Calculations on an intermediate of the gas-phase ligand exchange W(CH3)3F3 + Al(CH3)3 → W(CH3)4F2 + Al(CH3)2F (singlet, with both the old and the new bonds) with ωB97X-D3(BJ) yield a tungsten–fluorine distance for the bond that the reaction cleaves of 2.20 Å, a W-F Mayer bond order (bond broken by the reaction) of 0.30, an aluminum–carbon distance for the bond that the reaction cleaves of 2.16 Å, an Al-C Mayer bond order (bond broken by the reaction) of 0.49, a r(W–C) for the bond made in the reaction of 2.40 Å and a Mayer bond order for the tungsten–carbon bond established in the course of the reaction of 0.58.
Calculations on a C atom (bonded to N and 3 C) of intact adsorbed tBuNH2 on adsorbate-free Ir(111) (adsorbed at a surface density of 0.98 × 10¹⁴ per cm²) with r²SCAN on r²SCAN+rVV10 geometries yield a Bader charge on C in the ground state of 0.34 e, a Bader charge on C in the core-hole state, including the charge of the hole of -0.73 e and a number of electrons gained by the adsorbate on core-hole formation from Bader analysis, which overestimates the charge transfer of 0.39.
Calculations on Fe on La's site in hexagonal La2O3 [P-3m1] (charge +3, spin 2, about C1 symmetry, nucleus: O with 1 Fe at 1.70 Å and 3 La at 2.65 to 2.94 Å, 1.7 Å from the atom with the most spin) with DD-PBE0 on HSE06 geometries (remark: this charge is never the stable one; a lower, rearranged state exists) yield a ¹⁷O Fermi contact term of -9.15 MHz, a uniaxial hyperfine constant b of the oxygen-17 nucleus (A∥ = a + 2b) of 9.32 MHz, a C_Q(¹⁷O) of -6.70 MHz and an atomic spin population (Voronoi partitioning) of 0.141 electrons.
Calculations on a F_O-Cl_O pair in alpha-alumina (charge -1, spin 1/2, about C1 symmetry, nucleus: F with 3 Al at 1.80 to 2.03 Å and 1 O at 2.06 Å, part of the defect, 1.8 Å from the atom with the most spin) with HSE (remark: this charge is never the stable one; in a test radical the isotropic part was over 25% off the all-electron value) yield an a_iso(¹⁹F) of 8.07 MHz and an anisotropic ¹⁹F hyperfine constant b (A∥ = a + 2b) of 56.4 MHz.
With r²SCAN+rVV10, we obtain for a surface N atom (bonded to 2 H, and to O of the adsorbate; donating an H bond to O; 0.7 Å above the adsorbate-free surface's top heavy atom) beside reacted O3 (split into O2 (on Si) and H2NO (with NH2 from the slab, with no bond to the surface)) on amorphous Si2N2O with 1.7 NH2, 3.4 OH and 3.4 NH per nm² (coverage 0.85 per nm²) (remark: one small patch, and a learned potential made the glass; the surface is metastable, as it has a lower form; other products may be lower) a minimum bond distance r_min(N–H) of 1.02 Å, a longest N-H bond distance of 1.03 Å, a bond length between surface N and adsorbate O of 1.25 Å and a H···O distance as donor D in D–H···O of 1.94 Å.
With HSE, we obtain for a Ga dangling bond (backed by three N) after S addition, near the interface of Si3N4 on the polar faces of GaN (0.6 Å deep in GaN, interface 1, Ga-face (0001) GaN/Si3N4) (remark: one site in one model; a metastable level; a lower structure may be missing; the passivant also bonds to other atoms; its rebonding leaves an atom further out short of a bond; this method missed its lab check) a (+1/0) charge transition level above the VBM of GaN of 2.02 eV.
Calculations on the Fe_i defect in 3C-silicon carbide (in the lowest-lying minimum on its diffusion path) with HSE (remark: not checked against measurements) yield an isotropic elastic dipole in charge state +2 with the Fermi level at the VBM (positive for lattice expansion) of 8.4 eV.
Calculations on an Al atom (bonded to 2 O at 1.78 to 1.82 Å, 1 F at 1.88 Å and 1 As at 2.45 Å; bonded to the added F; 1.1 Å into the amorphous Al2O3 from the interface) at an O vacancy with added F (charge +1; 0.9 Å into the amorphous Al2O3 from the interface) in a stack of Al2O3 on In0.5Ga0.5As(001) (As-term.) with HSE06 ΔSCF (remark: atoms' shifts narrowly missed their lab check; one small model of the interface; the alloy is an ordered stand-in; the frozen core made Al's shifts 12% off in test molecules) yield an Al 2p core-level shift relative to the same atom in the defect-free structure of 1.09 eV.
With r²SCAN, we obtain for Al on Ta's site in a stack of amorphous Ta2O5 between TiN(001) electrodes with 5.2 more O per nm² (2.8 Å from the electrode's outer plane at interface 1, at a site bonded to 1 N + 6 O, 8.6×10¹³ per cm²) (remark: one site in one model; includes a wider rearrangement of the stack; not checked against measurements) a formation energy at the electrode's Fermi level (against fcc Al and bcc Ta) of 0.86 eV.
Calculations on interstitial H in amorphous In-La-O with an In/La atomic ratio of 5/1 (charge +1 (hydroxyl), O–In bond lengths 2.14, 2.29 and 2.43 Å, H to next O 2.05 Å) with r²SCAN (remark: a learned potential made the glass; this method's wavenumbers just missed their lab check) yield a harmonic vibrational frequency of the O-H stretch of 3539 cm-1, an O–H bond distance of 0.976 Å and a Bader charge of the hydrogen atom of 0.58 e.
Calculations on the etch step (*Ge)(*GeH)2Ge(CH3) + HF(g) → (*Ge)(*GeH)GeF(CH3) + *GeH2 (HF breaking the Ge-Ge chain bond) on Ge(110):H (1 H per top Ge) (periodic slab with a lateral area of 1.36 nm²) with HSE06-D3(BJ)//r²SCAN+rVV10 with a ωB97M-V cluster correction (remark: not checked against measurements) yield an E_ads of the reactant (negative if bound) of -0.16 eV and a reaction energy from separated reactants to product of 0.73 eV.
Calculations on the band of the Si-H stretch of SiH bonded to three Si (3 modes per cell) beside the reacting site before the step SiHCl3(g) → SiCl3* + H* (at two bonded surface atoms (bare Si and bare Si)) on Si(110) slab with H atoms on the remaining surface sites (lateral cell size 1.3 nm²) with rev-vdW-DF2 yield an intensity-weighted mean harmonic frequency of 2061 cm-1.